Calculated properties

We ran r2SCAN+rVV10 on monoclinic NaSbS<sub>2</sub> and found that its DOS effective mass of electrons m<sub>de</sub> is 1.47 m_e, its lightest principal electron mass is 0.20 m_e, its heaviest principal electron mass is 4.60 m_e, its energy separation to the next conduction band at the CBM is 0.14 eV, its hole DOS mass is 0.37 m_e and its smallest principal effective mass of holes is 0.23 m_e.
When Na<sub>2</sub>AgAsCl<sub>6</sub> in R3, rhombohedral is calculated with r2SCAN+rVV10, the magnetic moment per atom is 0.00 Bohr magnetons per atom.
When Ca2MgGaN3 in Cm is calculated with HSE, the computed band gap is 1.89 eV.
We ran r²SCAN on AcSi<sub>3</sub> in P6<sub>3</sub>/mmc, hexagonal and found that its magnetic moment per atom is 0.00 Bohr magnetons per atom.
When CaGeI<sub>4</sub> in Pmma, orthorhombic is calculated with r²SCAN, the splitting between the top two valence bands at the VBM is 0.88 eV, the smallest splitting between the lowest and next conduction bands near the conduction band minimum is 2.00 eV, the minimum energy spacing between the highest and second-highest valence bands near the band edge is 0.65 eV and the avg. in-plane m<sub>h</sub>* from r2SCAN is 0.49 m_e.
When OsSiS in Pmn2<sub>1</sub>, orthorhombic is calculated with r²SCAN, the static k value is 25.0.
When TlTaF<sub>6</sub> in R-3, rhombohedral is calculated with HSE, the computed band gap is 6.90 eV.
When KSr(CO3)F in P-6m2 is calculated with r²SCAN, the maximum longitudinal piezoelectric strain coefficient is 9.5 pC/N, the maximum longitudinal piezoelectric constant e<sub>33</sub> is 0.47 C/m2, the maximum longitudinal piezoelectric voltage coefficient is 75.3 mV m/N, the hydrostatic piezoelectric coefficient d<sub>h</sub> is 0.0 pC/N and the maximum shear-mode piezoelectric charge coefficient is 19.0 pC/N.